r²SCAN gives monoclinic NaMg₇C₁₂ (space group #12) (two solute atoms near each other) a d_min(Na–Na) of 2.987 angstrom.